[RPBE on r²SCAN geometries] Si(100)-2×1 fully covered by F-Si-Si-F dimers, one impact of a neutral 25 eV Ar atom, incident along the normal, on a line that passes 1.28 Å from F 1.5 Å above the top and 1.26 Å from Si at the top, slab at 0 K, at the moment of the greatest force on the projectile (remark: not checked against measurements; one trajectory, not a mean): E_pot − E_pot(slab at rest, projectile at ∞) = 4.91 eV